DFT results

CuTiRuO6 [#102] | r2SCAN meta-GGA | enthalpy of formation -1.65 eV per atom
IrSiP [Pmn21], (011) surface | r2SCAN meta-GGA | surface energy 1.88 J m-2
CsGaTe2 [#15] | r2SCAN meta-GGA | V/N 42.1 Å^3/atom
Ca2HfTiO6 [#146] | r²SCAN+U | G-modulus 66 GPa | tensile modulus 172 GPa
ScP2O2N3 [#14] | r2SCAN meta-GGA | crystal density 3.54 g/cm3 | cohesive energy 5.62 eV per atom
CsSc2ThTe2 [#123] | r2SCAN meta-GGA | enthalpy of formation -0.95 eV per atom
AlTaO4 [#109] | HSE06 hybrid DFT | calculated lowest direct bandgap 4.31 eV
BaZn3S4 [P3121], (11-22) surface | r²SCAN+rVV10 | surface energy 0.67 J m-2
Ta4Ni2Pt3 [Cmmm], neutral Ni vacancy | r2SCAN meta-GGA | change in net magnetic moment per vacancy 0.00 μB
Ga7TcSi8O28 [#1] | r2SCAN meta-GGA | V/N 11.1 Å^3/atom
LiYCuAl [#216], (331) face | r2SCAN meta-GGA | surface energy 1.22 J m-2
Ca3Ni3Au2 [#166], (10-17) face, spin polarization neglected | r2SCAN meta-GGA | vacuum work function 3.13 eV
Mg35Mn4GeO40 [Cm] | r²SCAN+U | bulk modulus K 162 GPa
CaCu2O4 [P42/mmc] | r2SCAN meta-GGA | magnetic moment per atom 0.00 Bohr magnetons per atom
orthopyroxene MnGeO3 | r²SCAN+U | bulk modulus K 103 GPa
LiGaS2 [#156] | r2SCAN meta-GGA | calculated band gap E_g 1.27 eV [measured: LiGaS2 (Pna21): band gap 4.15 eV]
La2MgGeO6 [#148] | HSE06 hybrid DFT | calculated lowest direct bandgap 6.11 eV | calculated band-gap energy (incl. SOC) 5.99 eV
Fe4Ni15Ge [#8], (001) face | r2SCAN meta-GGA | surface energy 1.81 J m-2
AsPSe3 [P21/c] | r²SCAN+D4 | crystal density 4.33 g/cm3 | decomposition energy (negative if stable) 2 meV per atom
V12Al3C8 [P63/mcm] | r2SCAN meta-GGA | E_form of the lowest-energy stoichiometric antisite pair 2.58 eV
AsSe2 [P21/c] | r2SCAN meta-GGA | r2SCAN electronic dielectric constant 10.43
BaPaHfSiN3 [#63] | r²SCAN+rVV10 | magnetic moment per atom 0.00 Bohr magnetons per atom
BaPtO2 [#62] | r2SCAN meta-GGA | enthalpy of formation -1.81 eV per atom
Ge4Si4B9As8N9 [P3m1] | r²SCANh | V/N 17.2 Å^3/atom
AgBi5Ta4O18 [#26], (100) face, slab: large | the study of adsorption in HSE06 (starting from r²SCAN's structures) | CO adsorption energy (HSE06) -0.88 eV
Y6Ni23 [#225], compare: mixture | RPBE | volume V from the Hammer–Hansen–Nørskov functional (RPBE) 14.59 Å^3/atom | RPBE enthalpy of formation ΔH_f at 0 K -0.313 eV per atom | largest atomic magnetic moment calculated with the RPBE functional 0.36 μB
BaAuAs [#194] | r2SCAN meta-GGA | magnetic moment per atom 0.00 Bohr magnetons per atom
Ni2Pd4Cu3In3 [#139], (001) face | the study of adsorption in the RPA (on RPBE's orbitals and structures) | energy of on-top CO relative to the most favourable alternative site in the random-phase approximation 0.24 eV
Hf12Ta2CdGa4C8Bi4 [#10] | r²SCAN+rVV10 | V/N 18.1 Å^3/atom
A15 V3Sb | GGA-PBEsol | enthalpy of formation -0.26 eV per atom
NaLiLa6Co4Zn2B4 [#99] | a learned potential, on slabs that it relaxed and DFT didn't | average surface energy of the equilibrium crystal shape from slabs relaxed with a machine-learned potential rather than DFT 0.62 J m-2 | percentage area of the dominant form in the equilibrium habit, from slabs optimised with a machine-learned interatomic potential and not DFT 68 % | flatness of the Wulff polyhedron based on surface slabs relaxed only with a machine-learned force field 4.18 | elongation of the equilibrium crystal shape from slabs relaxed with a machine-learned potential rather than DFT 1 | ECS sphericity from MLFF-relaxed slabs without DFT relaxation 0.67
AgGaSi3H2Br2Cl [#2] | r2SCAN meta-GGA | V/N 22.2 Å^3/atom